DFT results

K3DyOs2O9 (P-3m1, trigonal) / DFT-r2SCAN / O 2p electron count per atom (filled states) 4.9 / oxygen 2p band centre (filled states only, Fermi level at zero) -3.92 eV
Tl2Ca(CO3)2 (R-3m, rhombohedral) / r²SCAN+rVV10 / Tl 6s electron count per atom (filled states) 1.8 / normalized first moment of the occupied Tl 6s projected density of states about the VBM -2.79 eV / Tl 6p electron count per atom (filled states) 0.6 / normalized first moment of the occupied Tl 6p projected density of states about the VBM -3.38 eV / C 2p electron count per atom (filled states) 1.4 / normalized first moment of the occupied C 2p projected density of states about the VBM -6.00 eV
RhGa (P213) / DFT-r2SCAN / Rh 4d electron count per atom (filled states) 8.4 / rhodium 4d band centre (filled states only, Fermi level at zero) -2.61 eV / Ga 4s electron count per atom (filled states) 1.0 / gallium 4s band centre (filled states only, Fermi level at zero) -7.19 eV / Ga 4p electron count per atom (filled states) 2.0 / gallium 4p band centre (filled states only, Fermi level at zero) -4.11 eV
Y2Rh3PdIn2 (P3m1, trigonal) / DFT-r2SCAN / In 5s electron count per atom (filled states) 1.2 / indium 5s band centre (filled states only, Fermi level at zero) -6.08 eV / In 5p electron count per atom (filled states) 2.0 / indium 5p band centre (filled states only, Fermi level at zero) -2.96 eV